hexagonal diamond Si (P63/mmc), +2.25% shear deformation between [11-20] and [0001] by HSE → calculated direct gap Eg,dir 1.658 eV, hole conductivity effective mass (directional harmonic mean) 0.258 mₑ, strain energy 1.716 meV atom⁻¹, shear stress 1.215 GPa; vs measured: unstrained Si (Fd-3m): smallest direct gap = 3.4 eV (298 K, at Γ), hole mass = 0.54 m_e
Sr4Sb2S (I4/mmm) by LDA → ΔHf -1.33 eV atom⁻¹
MnPt7 (I4/mmm), +1.5% uniaxial strain along [110], other dimensions held by N12 → net spin moment 0.59 Bohr magnetons per atom
InGaAl5N7 (R3m) by HSE → second-order elastic constant C33 438.1 GPa, second-order elastic constant C44 90.17 GPa, VRH Poisson's ratio 0.265, calculated Vickers hardness (empirical relation) 16.54 GPa, longitudinal wave velocity of the polycrystalline aggregate 8.807 km/s, transverse acoustic velocity vT in polycrystalline form 4.979 km/s